Computed values

| compound | symmetry | method | remark | result |
|---|---|---|---|---|
| ScP₂S₆ | R3 | r2SCAN+rVV10 | metallic, and in good metals electrons carry most of the heat | bulk over shear modulus 2.13; longitudinal sound speed 3.84 km/s; transverse sound speed 2.07 km/s; mean sound speed 2.31 km/s; Debye temperature 243 K; minimum lattice thermal conductivity 0.55 W/(m K) |
| Sr₄AgGa | C2/c | DFT-r2SCAN | - | mean Bader charge (Sr) 1.11 e; mean Bader charge (Ag) -1.81 e; mean Bader charge (Ga) -2.62 e |
| MgCu₆Al₈ | R3̄ | DFT-r2SCAN | - | elastic constant (C15) -16.8 GPa |
| Rb3KAg2H6 | P-3m1 | DFT-r2SCAN | - | energy above hull 19 meV/atom; cohesive energy 2.07 eV/atom; density 3.11 g/cm³ |
| Ba2CaCuCr2F14 | C2/c | r2SCAN+U | - | field gradient Vzz (Cr) -2.13 ×10²¹ V/m²; field gradient's asymmetry (Cr) 0.78; quadrupole coupling size (Cr) 7.71 MHz; highest NQR line (Cr) 4.23 MHz |
| Ni₃RhAs₈ | P2/m | DFT-r2SCAN | - | states at the Fermi level 0.25 per eV per atom |
| La₂Ni₃RuSi₄ | P4̄m2 | DFT-r2SCAN | - | unscreened plasma energy of free electrons 3.57 eV; least unscreened plasma energy over polarisations 1.61 eV; lowest plasmon 15.78 eV; sunlight absorbed by an opaque piece 45 %; daylight through a 10 nm film 26 %; width of hyperbolic range 0.00 eV |
| NiV₂Se₄ | C2/m | DFT-r2SCAN | - | quadrupole coupling size (V) 2.68 MHz; highest NQR line (V) 0.573 MHz |
| FeAsP | P21/c | r2SCAN+SOC | - | r2SCAN gap with the coupling 0.56 eV |
| Ca5CuZn4 | P4/mmm | DFT-r2SCAN | - | plasma frequency 5.61 eV; rms Fermi velocity 6.59 ×10⁵ m/s; resistivity times mean free path 11.5 ×10⁻¹⁶ Ω m²; lowest plasma frequency 5.36 eV; highest plasma frequency 5.73 eV; resistivity times mean free path along best axis 10.8 ×10⁻¹⁶ Ω m² |
| ScTaNi₂Pt₄ | Pmm2 | DFT-r2SCAN | - | magnetic moment 0.0 μB/atom |
| NaCu₂UCl₈ | P1̄ | r2SCAN+U | - | hole mass (at 9° from [1−11]) 11 m_e; hole mass (at 18° from [111]) 22 m_e |
| LaTiNbO6 | C2 | DFT-r2SCAN | - | gap slope with pressure 1.9 meV/GPa; calculated gap slope with log volume -0.23 eV; calculated least direct gap slope with log volume -0.62 eV; hydrostatic bulk modulus 118 GPa |
| RbSr2BiO5 | Immm | DFT-r2SCAN | - | electron density of states mass 0.63 m_e; effective density of conduction states at 300 K 1.3e+19 per cm³; distance to the next conduction band 3.26 eV; hole mass 3.4 m_e; hole density of states mass 8.1 m_e; effective density of valence states at 300 K 5.7e+20 per cm³ |
| Pt₂AgIn | Cmmm | DFT-r2SCAN | - | resistivity times mean free path along worst axis 18.8 ×10⁻¹⁶ Ω m² |
| PrZr₃F₁₅ | R3m | DFT-r2SCAN | - | mean Bader basin volume (Pr) 15.2 Å³; mean Bader basin volume (Zr) 9.7 Å³; mean Bader basin volume (F) 14.7 Å³ |